DFT results

rSCAN predicts that monoclinic Pb3HgSTe3 (Pm, monoclinic) has a calculated band gap of 0.78 eV.